With SevenNet-0 (machine-learned potential), we obtain for AuCu5Cl6 (P3m1) a softest optical mode frequency at q = 0 (negative if unstable) of -83.82 cm-1.
Calculations on InGaAl2N4 (Cm) (+2.4% [010] uniaxial strain) with DFT-PBEsol yield a softest optical mode frequency at q = 0 (negative if unstable) of 120.2 cm-1, a mean high-frequency relative permittivity of 5.658 and a long-wavelength refractive index n_∞ averaged over polarisation directions of 2.379.
Calculations on LuRu2Si2 (I4/mmm) (in the unit cell of LaRu2Si2) with SevenNet-0 (machine-learned potential) yield a softest optical mode frequency at q = 0 (negative if unstable) of -40.77 cm-1.
With DFT-PBEsol, we obtain for chalcopyrite MgSiP2 (I-42d) (uniaxially strained by +1.6% along [001], zero transverse strain) a softest optical mode frequency at q = 0 (negative if unstable) of 116.8 cm-1.
Calculations on ordered Ta0.25Nb0.75P (C2) (+3% isotropic strain within the (001) plane) with PET-OMat-S (machine-learned potential) yield a softest optical mode frequency at q = 0 (negative if unstable) of 125.4 cm-1.
Calculations on Si-II (+1% isotropic strain within the (001) plane) with PET-OMAD-S (machine-learned potential) yield a softest optical mode frequency at q = 0 (negative if unstable) of 133.1 cm-1.
Calculations on NaAlTe2 (P3m1) with SevenNet-0 (machine-learned potential) yield a softest optical mode frequency at q = 0 (negative if unstable) of 34.44 cm-1.
Calculations on In2GaPSb2 (Imm2) (under +3.6% shear between [100] and [001]) with DFT-PBE yield a softest optical mode frequency at q = 0 (negative if unstable) of 39.38 cm-1.
With MACE-MPA-0 (machine-learned potential), we obtain for double perovskite MgLa2ZrO6 a softest optical mode frequency at q = 0 (negative if unstable) of 79.03 cm-1.
Calculations on a sheet of C with PET-MAD-S 1.6 (machine-learned potential) yield a softest optical mode frequency at q = 0 (negative if unstable) of 816.0 cm-1.
Calculations on L10 VIr (P4/mmm) (+1.5% biaxial strain in the (001) plane) with DFT (r2SCAN) yield a softest optical mode frequency at q = 0 (negative if unstable) of 166.9 cm-1.
Calculations on TaGe2 (I4/mmm) (+2% [100] uniaxial strain) with PET-OMat-S (machine-learned potential) yield a softest optical mode frequency at q = 0 (negative if unstable) of 144.6 cm-1.
Calculations on WTa2 (P-3m1) with PET-OMat-S (machine-learned potential) yield a softest optical mode frequency at q = 0 (negative if unstable) of 110.8 cm-1.
Calculations on CdZnSSe (Pmm2) ((100) in-plane biaxial strain of +2.25%, no out-of-plane cell relaxation) with DFT (r2SCAN) yield a softest optical mode frequency at q = 0 (negative if unstable) of 64.02 cm-1.
Calculations on Ta2Ru2IrCo3 (C2/m) with MACE-MPA-0 (machine-learned potential) yield a softest optical mode frequency at q = 0 (negative if unstable) of 44.31 cm-1.
Calculations on rock-salt PbS (uniaxially strained by +1.5% along [001], zero transverse strain) with PET-OMat-S (machine-learned potential) yield a softest optical mode frequency at q = 0 (negative if unstable) of -37.15 cm-1.
With DFT (LDA), we obtain for Al2NP (P3m1) a softest optical mode frequency at q = 0 (negative if unstable) of 144.9 cm-1.
With DFT-PBE, we obtain for perovskite KNiF3 (Pm-3m) (+1.6% biaxial strain in the (001) plane) (remark: doubtful) a softest optical mode frequency at q = 0 (negative if unstable) of 129.9 cm-1.
With TPSS, we obtain for PdAl2 (Fm-3m) a softest optical mode frequency at q = 0 (negative if unstable) of 240.7 cm-1.
With DFT-PBE, we obtain for BaIn2SbP (P6_3mc) a softest optical mode frequency at q = 0 (negative if unstable) of 29.42 cm-1.
With DFT-PBEsol, we obtain for Sb2AlP2As (P3m1) (remark: doubtful: it relaxed to a cell whose proportions differ from the given one's by over 8%) a softest optical mode frequency at q = 0 (negative if unstable) of -25.46 cm-1.
With PET-OMat-S (machine-learned potential), we obtain for Li3VTe4 (Pm-3m) a softest optical mode frequency at q = 0 (negative if unstable) of -67.26 cm-1.
With DFT-PBE, we obtain for ordered CdS0.5Se0.5 (P3m1) (-1.5% isotropic strain within the (11-20) plane) a softest optical mode frequency at q = 0 (negative if unstable) of 33.80 cm-1.
With SevenNet-0 (machine-learned potential), we obtain for Pb2HfTiO6 (R3m) a softest optical mode frequency at q = 0 (negative if unstable) of -62.18 cm-1.
With MACE-MPA-0 (machine-learned potential), we obtain for ordered NiGe0.5Si0.5 (P2_1/m) a softest optical mode frequency at q = 0 (negative if unstable) of 121.7 cm-1.
Calculations on cubic Cs3AlF6 (+2% [111] uniaxial strain) with DFT-PBEsol yield a softest optical mode frequency at q = 0 (negative if unstable) of -46.70 cm-1, a mean high-frequency relative permittivity of 2.330, a long-wavelength refractive index n_∞ averaged over polarisation directions of 1.526 and a birefringence (n_e − n_o) of -0.004.
Calculations on InAuCu (Imma) with PET-MAD-S 1.6 (machine-learned potential) yield a softest optical mode frequency at q = 0 (negative if unstable) of -42.01 cm-1.
Calculations on Na6LiAgS4 (C2/m) with PET-OMat-S (machine-learned potential) yield a softest optical mode frequency at q = 0 (negative if unstable) of 58.95 cm-1.
With PET-OMat-S (machine-learned potential), we obtain for TaGaSi (P3212) a softest optical mode frequency at q = 0 (negative if unstable) of 85.93 cm-1.
With SevenNet-l3i5+D3(BJ) (machine-learned potential), we obtain for MgCdGe2O6 (R3) a softest optical mode frequency at q = 0 (negative if unstable) of 129.1 cm-1.
With MACE-MPA-0 (machine-learned potential), we obtain for HgMnSSe (P3m1) (remark: not the ground state) a softest optical mode frequency at q = 0 (negative if unstable) of 29.17 cm-1.
Calculations on ordered Sn0.25Si0.25Ge0.5 (P-4m2) with DFT-PBE yield a softest optical mode frequency at q = 0 (negative if unstable) of 68.28 cm-1.